First-principles data

| compound | space group | method | result |
|---|---|---|---|
| SrNiH3 | P6_3/mmc | DFT (r2SCAN) | mass density 4.86 g cm⁻³; energy above the lowest-energy combination of other phases 39 meV atom⁻¹; crystal binding energy relative to isolated atoms 3.14 eV/atom; density of states at the Fermi level 0.20 per eV per atom |
| SnMoO4 | Cmmm | DFT (r2SCAN) | crystal binding energy relative to isolated atoms 5.26 eV/atom |